According to r²SCAN, a free-standing 0.71 nm thick (100) film of CoSi2 [Fm-3m] (5 atomic layers, both faces Si-terminated, with 7.1 O atoms/nm² adsorbed in an ordered layer on the top face) has a relaxed interlayer distance between layers 1 and 2 from the top of 1.256 Å, a relaxed interlayer distance between layers 2 and 3 from the top of 1.393 Å and a relaxed interlayer distance between layers 3 and 4 from the top of 1.297 Å.